silicon (Si) (#206), at a pressure of 3 GPa; EDIP (force field) (remark: without LO-TO splitting); highest zone-center phonon: 550 cm⁻¹; vs measured: Si (Fd-3m) at ambient pressure: highest zone-centre phonon = 520 cm⁻¹ (Raman scattering)
GeSn2N4 (#6); PBEsol; calculated smallest direct gap: 0.294 eV
ordered W0.5Mo0.5O3 (#103), -1% (100) biaxial strain; PBE0@PBE; calculated band gap: 3.08 eV
Co-Ni-Au-Sn compound CoNiAu2Sn4 (#10), +1% (100) biaxial strain; r2SCAN; volume: 19.7 Å³ per atom
Ba2CuCl4I2 (I4/mmm); PBEsol; lattice constant a: 7.395 Å; lattice constant c: 10.77 Å; density: 4.138 g/cm³; mean distance to the nearest neighbour: 2.637 Å
MgZn5O6 (magnesium zinc oxide) (#146), -1.5% (10-10) biaxial strain; PBEsol; calculated smallest direct gap: 1.089 eV
FeTaO2Se2 (#10), +0.75% uniaxial strain parallel to [001]; PBEsol; density of states within about 0.4 eV of the Fermi level: 0.521 states/eV per atom; largest spin moment on one atom: 3.079 μB; energy relative to the unstrained cell: 0.211 meV/atom; uniaxial stress, positive in tension: 0.614 GPa
Zn2Ge (zinc germanide) (#227), at the lattice parameters of Au2Ge; PBEsol; mean distance to the nearest neighbour: 2.881 Å; mean distance from the Zn site to its 6 nearest neighbours: 2.724 Å
ordered K0.8Na0.2Cl (#12), +1% (001) biaxial strain; SevenNet-l3i5+D3(BJ) (machine-learned potential); volume: 29.1 Å³ per atom
Ru-Cu-Al compound RuCuAl4 (#97); optB88-vdW; formation energy: -0.35 eV per atom
Mo-Pd compound Mo3Pd (#221); EAM (force field); shear modulus (Hill average): 40.03 GPa; Young's modulus (Hill average): 110.2 GPa; elastic constant C11: 176.2 GPa; elastic constant C12: 134.2 GPa; elastic constant C44: 61.58 GPa; Poisson's ratio (Hill average): 0.376
WSeTe (#164); r²SCAN+rVV10; calculated band gap: 0.62 eV
La5AlO9 (lanthanum aluminum oxide) (#156); PBE (remark: doubtful); hole mass (harmonic mean over directions): 8.210 m_e
Tb2Fe12P7 (terbium iron phosphide) (#174); PBE; formation energy: -0.73 eV per atom
Na6Cl5I (#65), ε_biax = +1.5% in the (001) plane, all other strains zero; PBEsol; electron effective mass: 0.37 electron masses
AuAgSe (gold silver selenide) (#47), at a pressure of 15 GPa; PBEsol; density of states within about 0.2 eV of the Fermi level: 0.270 states/eV per atom